Simulation summary

HSE06 run on monoclinic hafnium oxide (space group P2_1/c), H–F complex (H_i–F_i), μ_tot(q = -1) = 1 μB, μ_tot(q = -2) = 0 μB, q = -1 in a metastable atomic configuration (remark: one charge is never the lowest (negative U); the pair isn't bound at some charges; the host also self-traps holes; such energies were too low in their lab check) finished: vertical luminescence energy for valence-band hole capture, initial defect charge -2 = 1.15 eV, vertical photoionization energy for hole emission from charge state -1 = 4.88 eV